DFT results

GGA-PBE predicts that rutile tungsten(IV) oxide (P42/mnm) has a density of states N(E) averaged over approximately EF ± 0.2 eV of 0.294 states/eV per atom.
GGA-PBE predicts that monoclinic Li4H3O3I (P21/m) (keeping the Li4H3O3Br lattice) has an ε(0) of 4.7.
SevenNet-l3i5 (machine-learned potential) predicts that monoclinic W2CdZnO8 (P2) (under uniaxial strain of -0.8% in the [100] direction) has an E(ε) − E(0) of 0.289 meV per atom and a longitudinal stress in uniaxial tension (+) or compression (−) of -0.915 GPa.
HSE06@PBE predicts that cubic BiCaLi (F-43m) has a theoretical Eg (direct) of 2.251 eV.
GGA-PBE gives Na2FeCdAs2 (P-4m2) (spins alternating (110) planes) a highest spin magnetic moment among all atomic sites of 2.910 μ_B.
GGA-PBEsol gives tetragonal Nb2EuO6 (P4/mmm) (under uniaxial strain of -2% in the [001] direction) a mean ε_trans of 0.528 %.
GGA-PBEsol gives orthorhombic ZnCdF4 (Cmmm) (under uniaxial strain of -2% in the [100] direction) (remark: without LO-TO splitting) a highest optical phonon frequency at Γ of 495 1/cm.
GGA-PBE predicts that YVCoAu (Amm2) (at 10 GPa) has a lattice parameter a of 4.318 Å, a b lattice parameter of 3.116 Å, a lattice parameter c of 10.30 Å, a density ρ of 9.483 g/cm³, a mean nearest-neighbour distance of 2.470 Å and a minimum first-shell coordination distance d_min of V of 2.290 Å.